PBE predicts that Mg2LuLaFe2 [Pnma] has an enthalpy of formation of 0.15 eV per atom.
Experiment gives Fe0.5Ni0.5 (alloy, Fm-3m) an ordered moment of 2.6 μB (for Fe, neutron diffraction and magnetometry). r²SCAN predicts that FeNi [R3̄m, no. 166] has a density of states within about 0.2 eV of the Fermi energy of 0.811 states/eV per atom, a mean magnitude of the group velocity on the Fermi surface of 3.905 10⁵ m/s, a spin polarisation near the Fermi level of -67.10 % and a largest on-site spin moment of 2.810 μB.